Calculated properties

a learned potential, on slabs that it relaxed and DFT didn't predicts that ZrSnTe (P4/nmm) (face: (0 0 1)) has an area-weighted surface energy of the Wulff shape (MLIP-relaxed slabs, no DFT relaxation) of 0.87 J/m², a fractional contribution of the dominant facet family to the Wulff surface area, using MLFF-relaxed rather than DFT-relaxed slabs of 44 %, a flatness of the Wulff construction from slabs optimized with a machine-learned interatomic potential and not with DFT of 1.54, an equilibrium morphology elongation (slabs optimised with an ML potential, not with DFT) of 1, an ECS sphericity from MLFF-relaxed slabs without DFT relaxation of 0.89 and an A({001})/A_total in the Wulff construction (slabs relaxed by MLIP only, not DFT) of 37 %.

r2SCAN+rVV10 predicts that trigonal Nb3SCl7 (No. 156) has a formation energy of -1.7 eV/atom.